- gas-phase reaction In(CH₃)(NH₂)₂ + NH₃ → In(NH₂)₃ + CH₄: transition-state theory with Eckart tunneling on PBE0-D3(BJ)//ωB97X-D3(BJ) (remark: the same calculation in ωB97M-V missed its lab check on rates) log10(k∞/cm³ molecule⁻¹ s⁻¹) at 100 °C -26.1, log10(k∞/cm³ molecule⁻¹ s⁻¹) at 200 °C -23.6, log10(k∞/cm³ molecule⁻¹ s⁻¹) at 300 °C -21.9, log10(k∞/cm³ molecule⁻¹ s⁻¹) at 400 °C -20.6